Computed values

Crystal, Symmetry, Case, Theory, Result
ε-tricobalt nitride, -, -, HSE12s, largest local spin magnetic moment μ_spin 2.084 μ_B
Cs₂Mg₂PBi, "P4mm, No. 99", -, r²SCAN+D4, calculated band gap 1.1 eV
ordered BaSe₀.₂₅Te₀.₇₅, "Pmmm, No. 47", at 6 GPa, HISS+SOC, calculated minimum direct band gap 1.985 eV
CaAgP, "F4̄3m, No. 216", -, r²SCAN, calculated minimum direct band gap 0.639 eV